Calculated properties

With r2SCAN+rVV10, we obtain for MnP2Rb2S6 (space group P21/c, monoclinic) an antiferromagnetic transition temperature of 7.0 K, a mean-field ordering temperature of 29 K and a Weiss temperature of -30 K.